Calculated properties

crystal  symmetry  case  functional  remark  result
baddeleyite-type HfO2  -  Sn_{Hf}-C_{O} associate, O site surrounded by 3 Hf atoms averaging 2.08 Å away, m_tot(q = 0) = 2 μB, m_tot(q = -1) = 1 μB, q = -1 not in its ground-state configuration  HISS  one charge is never the lowest (negative U); the spin is unsure; such values missed their lab check  spectral width of the emission at T = 0 K (e⁻ capture, initial q = 0) 0.54 eV
Ir  Fm-3m  randomly placed Br atoms on Ir sites, 2.9 per 100 lattice sites  r2SCAN on PBEsol geometries  -  density of states at the Fermi level 0.87 states/(eV atom)
amorphous SiO2 with 4.1 OH/nm²  -  band of the antisymmetric Si-O stretch of OH bonded to Si (mixed with the bend of OH bonded to Si; one mode per cell) at the reacting site before the step O-H* + HfCl4 → O-HfCl3* + HCl, cell area 1.5 nm²  rev-vdW-DF2  one small patch, and a learned potential made the glass  mean length of the bonds involved in the stretch 1.624 Å
free-standing (110) slab of tetragonal (P42/nmc) Hf0.5Zr0.5O2 with 6 cation layers  -  indices based on a 3.6 × 3.6 × 5.2 Å unit cell, layered Hf/Zr ordering, 1 adsorbed HCl per face, 26 Å² surface cell  LDA on r2SCAN+rVV10 geometries  not checked against measurements; the bare film is only metastable; it may have no barrier to the lower form; only metastable  adsorption energy per HCl relative to the bare film (negative if favorable) -2.306 eV
Sn interstitial in a-LaAlO3  -  charge 0 e, most stable site in each amorphous cell, cell-averaged  r2SCAN  this method missed its lab check; a learned potential made the glass  NN distance around Sn 2.19 Å
bare MgO(100)  -  gain peak (mostly the umbrella of CH3 bonded to Si) in the infrared difference spectrum (after less before, reacting groups only, field normal to the surface, 20 cm-1 line width) of the step SiMe3(NMe2) → SiMe3* + NMe2*, 1.4 nm² cell  r2SCAN+rVV10  such values missed their lab check in r2SCAN+rVV10; the product may have lower forms  band position (harmonic approximation) 1271 1/cm
*Hf(NH3)I2 → *Hf(NH3)I + *I on the Hf/N-terminated HfN(100) facet  -  -  harmonic transition-state theory on optB88-vdW//rev-vdW-DF2  the same calculation in rev-vdW-DF2 missed its lab check on barriers  decadic logarithm of the forward rate coefficient in s⁻¹ at 200 °C 8.9; decadic logarithm of the forward rate coefficient in s⁻¹ at 300 °C 9.6; decadic logarithm of the forward rate coefficient in s⁻¹ at 400 °C 10.1
clean (1-102)-oriented α-Al2O3 surface  -  Cl atom (bonded to Hf, and to Al of the surface; one of 3 alike) of intact adsorbed HfCl4, θ = 0.82 nm⁻²  PBEsol ΔSCF on r2SCAN+rVV10 geometries  its lab check passed, but had no case like this  binding energy Eb of the chlorine 2p3/2 level with respect to the vacuum level of the surface without adsorbates (calibrated to one measured line) 204.39 eV
AlCpCl adsorbed on Al-terminated NiAl(100)  -  -  rev-vdW-DF2  an adsorbate's ring lies on the surface, and has nearly left its metal  total net Bader charge summed over the adsorbate atoms -3.13 e; work function change upon adsorption at one adsorbate per 1.0 nm² -0.07 eV; top harmonic vibrational frequency of the adsorbed species 2948 1/cm
otherwise adsorbate-free InN(10-10) surface  -  reaction NH2* → NH* + H* (decomposition of an adsorbed fragment; the group's H moves to a surface N atom that is three or more bonds from its site, and its N atom bonds to a surface In atom that is two bonds from its site) at two bonded surface atoms (In-NH2 and N-H), 1.61 nm² surface cell  RPBE//r2SCAN+rVV10  not checked against measurements; the surface rearranged as it relaxed  ΔE_rxn 0.16 eV
aqueous conversion of [WO2(C7H4O3)(OH)(H2O)]⁻ (octahedral, singlet, ligand bound by 1 carboxyl O and 1 phenolic O) to [WO2(C7H5O3)(OH)2]⁻ (trigonal bipyramidal, singlet, ligand bound by 1 carboxyl O, protonated at phenolic O)  -  balanced by liquid water; ligand, in any protonation state: salicylate  ωB97M-V/SMD//B3LYP-D4 with 12 explicit outer waters and a learned potential's vibrations  not checked against measurements; unsure by about 10 kJ/mol  standard Gibbs free energy change at 25 °C 30.0 kJ mol⁻¹
Y interstitial in a-Ta39Al14N47  -  seeded in the largest open-volume sites and relaxed, site-averaged  r2SCAN  not checked against measurements; a learned potential made the glass  solution energy with bulk yttrium as the reference state -0.47 eV